Calculated properties

PBE0 predicts that TlAlF6 (P-31c) has a volume of 12.8 A^3/atom.

r2SCAN meta-GGA gives Cs2LiCo(CN)6 (Fm-3m) a volume of 17.9 A^3/atom.

r2SCAN meta-GGA gives Cu2BeSiSe4 (I-4) a volume of 19.6 A^3/atom.

r2SCAN meta-GGA gives Tl6UO12 (R-3) a volume of 14.2 A^3/atom.